Calculated properties

| Compound | System | Functional | Remark | Result |
|---|---|---|---|---|
| a-In–Ga–Zn–O with cation ratio In:Ga:Zn = 1:2:1 | Ga atom (bonded to 5 O; 3.07 Å from the defect) at interstitial H (charge +1; as a hydroxyl; nearest metals Zn at 2.2 Å, Zn at 2.6 Å, Ga at 2.7 Å, Ga at 2.8 Å and In at 2.9 Å) | DFT-r2SCAN | such values missed their lab check; a learned potential made the glass | C_Q (e²qQ/h) of ⁷¹Ga 17.8 MHz; EFG asymmetry parameter η 0.33 |
| indium gallium oxide (amorphous, 1 In per 5 Ga) | Ga atom (bonded to 4 O; 3.24 Å from the defect) at an O vacancy holding two H (charge +2; as one H on metal and a hydroxyl; the missing O was bonded to 3 Ga; nearest metals Ga at 1.8 Å, Ga at 2.1 Å, Ga at 2.1 Å, Ga at 3.1 Å and Ga at 3.6 Å) | LAK on r²SCAN geometries | such values missed their lab check; a learned potential made the glass | C_Q (e²qQ/h) of ⁷¹Ga -14.3 MHz |
| indium gallium oxide (amorphous, 1 In per 2 Ga) | Ga atom (bonded to 5 O; 2.35 Å from the defect) at interstitial H (charge +1; as a hydroxyl; nearest metals Ga at 2.3 Å, Ga at 2.4 Å, In at 2.8 Å, Ga at 3.0 Å and Ga at 3.0 Å) | DFT-r2SCAN | such values missed their lab check; a learned potential made the glass | C_Q (e²qQ/h) of ⁷¹Ga 24.4 MHz; EFG asymmetry parameter η 0.69 |
| a-In–Ga–Zn–O with cation ratio In:Ga:Zn = 1:4:1 | Ga atom (bonded to 4 O; 2.25 Å from the defect) at interstitial H (charge +1; as a hydroxyl; nearest metals Ga at 2.2 Å, Zn at 2.4 Å, Ga at 2.7 Å, In at 2.8 Å and In at 2.9 Å) | HSE06 on r²SCAN geometries | such values missed their lab check; a learned potential made the glass | C_Q (e²qQ/h) of ⁷¹Ga 12.8 MHz |
| a-In–Ga–Zn–O with cation ratio In:Ga:Zn = 2:1:3 | Ga atom (bonded to 4 O; 3.56 Å from the defect) at an O vacancy (charge +2; the missing O was bonded to 2 Ga and 1 Zn; nearest metals Ga at 1.4 Å, Zn at 2.2 Å, Ga at 2.5 Å, Zn at 2.7 Å and Zn at 2.8 Å) | LAK on r²SCAN geometries | such values missed their lab check; a learned potential made the glass; includes a lasting rearrangement of the glass | C_Q (e²qQ/h) of ⁷¹Ga 20.6 MHz |
| gallium zinc oxide (amorphous, 1 Ga per 1 Zn) | Ga atom (bonded to 4 O at 1.78 to 1.89 Å) (the higher in coupling of 2 such), pristine, quenched model 4 | LAK on r²SCAN geometries | such values missed their lab check; a learned potential made the glass; the sign means little, as η is near 1 | C_Q (e²qQ/h) of ⁷¹Ga 18.1 MHz |
| a-Ga2O3 | Ga atom (bonded to 5 O; 3.82 Å from the defect) at interstitial H (charge -1; as H on metal; nearest metals Ga at 1.6 Å, Ga at 2.5 Å, Ga at 3.0 Å, Ga at 3.2 Å and Ga at 3.3 Å) | DFT-r2SCAN | such values missed their lab check; a learned potential made the glass; usually not the lowest form at this charge; includes a lasting rearrangement of the glass | C_Q (e²qQ/h) of ⁷¹Ga 11.5 MHz; EFG asymmetry parameter η 0.62 |
| gallium zinc oxide (amorphous, 5 Ga per 1 Zn) | Ga atom (bonded to 4 O at 1.80 to 1.90 Å) (the lower in coupling of 2 such), pristine, quenched model 3 | LAK on r²SCAN geometries | such values missed their lab check; a learned potential made the glass | C_Q (e²qQ/h) of ⁷¹Ga -15.4 MHz |